DFT results

With r2SCAN+rVV10, we obtain for TiO2 (anatase, 16 f.u.) with In on 1 of the Ti sites and Cl on 1 of the O sites (lowest-energy configuration found, zero stress, space group Pm, axes of the ideal anatase cell with a ≤ b) (remark: not checked against measurements; includes local shifts around the defects) a mean Ti polar displacement along the a axis of 0.038 Å, an average polar displacement of Ti along b of 0.000 Å and an average Ti polar off-centering along c of 0.001 Å.

With DFT (PBEsol), we obtain for a perovskite (CaTiO3)_8 cell with 1 Ca missing and W occupying 1 of the Ti positions (minimum-energy configuration among those sampled, fully optimized, P1 symmetry, a ≤ b ≤ c in pseudocubic notation) (remark: not checked against measurements; the perovskite cell's tilts and polarity may come from its cation order; includes local shifts around the defects) a mean Ti polar displacement along the a axis of 0.040 Å, an average polar displacement of Ti along b of 0.035 Å and an average Ti polar off-centering along c of 0.065 Å.

Calculations on TiO2 in the rutile structure with Ga on 1 of the Ti sites and Li on 1 of the interstitial sites in 16 formula units (space group Cm, lowest-energy configuration sampled, fully relaxed at zero pressure, a ≤ b in the parent rutile frame) with DFT (PBEsol) (remark: not checked against measurements; the rutile cell can't hold a distortion that may lower it; undoped rutile TiO2 comes out much too soft; includes local shifts around the defects) yield a mean Ti polar displacement along the a axis of 0.004 Å, an average polar displacement of Ti along b of 0.004 Å, an average Ti polar off-centering along c of 0.000 Å and a point-charge polarization with formal ionic charges of 1.0 μC/cm2.